Simulation summary

| compound | space group | system | theory | remark | substitution energy [eV] |
|---|---|---|---|---|---|
| calcite-type ScBO3 | R-3c | Ge substituting for B, 1 in 8 | MACE-MPA-0 (machine-learned potential) | - | 3.66 |
| ordered W0.75Mo0.25O3 | P4 | niobium incorporated on the tungsten sublattice (NbW) (site 3 of 3), 1 in 6 | RPBE | doubtful: it includes the strain energy of another functional's geometry | -0.13 |
| ordered SnS1.25Se0.5Te0.25 | Cm | arsenic incorporated on the selenium sublattice (AsSe), 1 in 4 | AM05 | doubtful: it includes the strain energy of another functional's geometry | 1.38 |
| CdZn3Se4 | P-43m | Ga substituting for Cd, 1 in 4 | SevenNet-l3i5 (machine-learned potential) | - | -0.06 |
| ordered Hf0.5Zr0.5C | P4/mmm | titanium incorporated on the zirconium sublattice (TiZr), 1 in 8 | PET-OMat-S (machine-learned potential) | - | 0.45 |
| Sc6FeSb2 | P-62m | tin incorporated on the antimony sublattice (SnSb), 1 in 6 | PET-OMAD-S (machine-learned potential) | - | 0.64 |
| SrAg2Si2 | I4/mmm | arsenic incorporated on the silicon sublattice (AsSi), 1 in 10 | PET-OMAD-S (machine-learned potential) | - | -0.50 |
| Bi2Sb4Te9 | P1 | phosphorus incorporated on the tellurium sublattice (PTe) (site 3 of 9), 1 in 18 | DFT (LDA) | doubtful: it includes the strain energy of another functional's geometry | 1.03 |
| TiSiC2 | P3m1 | antimony incorporated on the silicon sublattice (SbSi) (site 1 of 2), 1 in 8 | DFT-r2SCAN | doubtful | 2.65 |
| β-Ge3N4 | - | selenium incorporated on the nitrogen sublattice (SeN) (site 1 of 2), 1 in 16 | PBE+D3(BJ) | doubtful: it includes the strain energy of another functional's geometry | 3.02 |
| HfTi2N3 | I4/mmm | zirconium incorporated on the hafnium sublattice (ZrHf), 1 in 5 | MACE-MPA-0 (machine-learned potential) | - | 0.43 |
| L11 PtCu | - | zinc incorporated on the platinum sublattice (ZnPt), 1 in 16 | DFT-PBEsol | - | -0.19 |